DFT results

When a Si dangling bond (backed by three C) near the interface of SiO2 on the polar faces of 4H-SiC (0.8 Å into the 4H-SiC from interface 1, the Si face, (0001), of 4H-SiC against SiO2, total charge -1, reaction: Si-H + H in a bond of the channel → bare Si + H2) is calculated with DFT-r2SCAN (remark: one path at one site in one model; the bonds that change differ from those named; an end point may not be fully relaxed; more than one step, with one saddle converged; the same calculation in HSE06 missed its lab check), the energy of the transition state relative to the neutral dangling bond alone, H2 in the gas and an electron at the conduction edge of 4H-SiC is 1.08 eV.